{"compound": "freestanding (011)-oriented HfO2 thin film 8 cation layers thick, cut from the ferroelectric orthorhombic Pca2_1 phase", "system": "polar axis c, with 1 × (O replaced by 2 F) on each face per 37 Å² cell", "method": "one-shot HSE06 on r2SCAN+rVV10 orbitals and geometries", "remark": "not checked against measurements; includes the effect of the field from its faces' net charge; it may have no barrier to the lower form; rough, as the bare film leaves this phase; only metastable", "reaction energy ΔEr of the pristine film with HF, releasing H2O, per O replaced by 2 F (negative if favourable) [eV]": -1.978}
{"compound": "freestanding (001)-oriented Hf0.5Zr0.5O2 thin film 6 cation layers thick, cut from the ferroelectric orthorhombic Pca2_1 phase", "system": "polar axis c, Hf and Zr in alternate planes, with 1 HF taken up on each face per 26 Å² cell, faces named by its polarization as cut", "method": "HSE06 on r2SCAN+rVV10 geometries", "remark": "not checked against measurements; the film left that phase as it relaxed, and what it became depends on the search; rough, as the bare film leaves this phase", "E_ads per HF on the clean slab (negative if exothermic) [eV]": -1.764}
{"compound": "freestanding (011)-oriented ZrO2 thin film 8 cation layers thick, cut from the ferroelectric orthorhombic Pca2_1 phase", "system": "polar axis c, with 1 × (NH2⁻ added on the positive face and H⁺ added on the negative face) per 38 Å² cell", "method": "r2SCAN on r2SCAN+rVV10 geometries", "remark": "not checked against measurements; rough, as the bare film leaves this phase", "formation energy per pair of surface charges from the clean film and NH3 (negative when energetically favoured) [eV]": -0.115}